Formula	System	Theory	Remark	Result
reaction Ir(cod)(Cp)* → Ir(cyclo[CCHCHCHCH])(cod)* + H* on Ir(211) precovered with 1.6 (Cp) per nm²	1.82 nm² cell, cod: 1,5-cyclooctadiene	harmonic transition-state theory on r2SCAN+rVV10//rev-vdW-DF2	the same calculation in rev-vdW-DF2 missed its lab check on clean surfaces' barriers; an adsorbate's ring lies on the surface, and has nearly left its metal; the barrier may be far too high, as the path may not begin at the reactant's lowest pose; may be too fast, as any rise to the separated fragments isn't counted	log10 of the forward rate constant in s⁻¹ at 200 °C 7.7; log10 of the forward rate constant in s⁻¹ at 300 °C 8.5; log10 of the forward rate constant in s⁻¹ at 400 °C 9.2
CH3CH(CH3)OH* → CH3CH(CH2)OH* + H* on Rh(111) with 2.5 Me-amd per nm²	1.57 nm² cell, Me-amd: N,N'-dimethylacetamidinate	harmonic transition-state theory on rev-vdW-DF2	this method missed its lab check on clean surfaces' barriers; may be too fast, as any rise to the separated fragments isn't counted	log10 of the forward rate constant in s⁻¹ at 200 °C 5.3; log10 of the forward rate constant in s⁻¹ at 300 °C 6.4; log10 of the forward rate constant in s⁻¹ at 400 °C 7.3
HCOOH(ads) → CHOH(ads) + O(ads) on Mo(321) at a Cl precoverage of 7.2 nm⁻²	1.11 nm² cell	harmonic transition-state theory on optB88-vdW//rev-vdW-DF2	the same calculation in rev-vdW-DF2 missed its lab check on clean surfaces' barriers; the layer rearranges into a higher form than its reference, and a lower one may exist	log10 of the forward rate constant in s⁻¹ at 200 °C 10.0; log10 of the forward rate constant in s⁻¹ at 300 °C 10.5; log10 of the forward rate constant in s⁻¹ at 400 °C 10.9; log10 of the reverse rate coefficient in s⁻¹ per surface site at 300 °C, for unit coverages of the reacting species 1.2